DFT results

compound  space group  theory  atomic volume [A^3/atom]
Sc$_4$CoPt$_3$  Pmmm, no. 47  r²SCAN  17.3